DFT results

crystal	space group	functional	result
RbAgSn₂Br₆ (rubidium silver tin bromide)	R3	r2SCAN+rVV10	in-plane (ab) electron effective mass 0.90 m_0; electron effective mass along the c axis 0.78 m_0
NaCa₂ScCl₈ (sodium calcium scandium chloride)	P2/m	r2SCAN+rVV10	electron effective mass along a direction 18° from [101̄] 9.8 m_0; electron effective mass along a direction 21° from [101] 12 m_0
AgPuF₅ (silver plutonium fluoride)	C2/c	r2SCAN	electron effective mass along a direction 9° from [101̄] 14 m_0; electron effective mass along b 30 m_0; electron effective mass along a direction 6° from [101] 40 m_0
MgGa₂GeN₄	I4̄2m	r2SCAN	in-plane (ab) electron effective mass 0.22 m_0; electron effective mass along the c axis 0.21 m_0
Ba₃Ta₂Se₈ (barium tantalum selenide)	P2	r2SCAN+rVV10	electron effective mass along a direction 10° from [101] 0.42 m_0; electron effective mass along b 0.47 m_0; electron effective mass along a direction 8° from [101̄] 0.70 m_0
CaIn₂ZrO₆ (calcium indium zirconium oxide)	R3	r2SCAN	in-plane (ab) electron effective mass 0.43 m_0; electron effective mass along the c axis 0.39 m_0
CdIn4P4S	R3m	r2SCAN+rVV10	in-plane (ab) electron effective mass 0.096 m_0; electron effective mass along the c axis 0.098 m_0
La2AuAlSe5	Cmc21	r2SCAN+rVV10	effective electron mass in the a direction 0.57 m_0; electron effective mass along the c axis 0.91 m_0; electron effective mass along b 21 m_0
Cu₂ZnSiTe₂S₂	Fmm2	r2SCAN	effective electron mass in the a direction 0.22 m_0; electron effective mass along b 0.36 m_0; electron effective mass along the c axis 0.51 m_0
Ba4BiAsI2	P2/m	r2SCAN+rVV10	electron effective mass along a direction 9° from [101] 0.40 m_0; electron effective mass along b 0.41 m_0; electron effective mass along a direction 10° from [101̄] 0.48 m_0
Ba₂YO₃F	P4/nmm	r2SCAN	in-plane (ab) electron effective mass 0.55 m_0; electron effective mass along the c axis 3.6 m_0
Rb₂GaAlSe₄ (rubidium gallium aluminum selenide)	Fddd	r2SCAN+rVV10	effective electron mass in the a direction 0.41 m_0; electron effective mass along b 0.77 m_0; electron effective mass along the c axis 1.2 m_0
YCrF₅ (yttrium chromium fluoride)	P2₁/c	r2SCAN+U	effective electron mass in the a direction 2.8 m_0; electron effective mass along b 3.1 m_0
NaSr₂YF₈ (sodium strontium yttrium fluoride)	I4̄m2	r2SCAN	in-plane (ab) electron effective mass 0.56 m_0; electron effective mass along the c axis 0.55 m_0
CsK₂Sr₂Cl₇ (cesium potassium strontium chloride)	C2/m	r2SCAN+rVV10	me* at 7° from a 0.46 m_0; electron effective mass along b 0.48 m_0; conduction-band effective mass at 7° from the normal to the (001) plane 0.50 m_0
RuVCl₆ (ruthenium vanadium chloride)	P31m	r2SCAN+U+rVV10	in-plane (ab) electron effective mass 3.1 m_0; electron effective mass along the c axis 11 m_0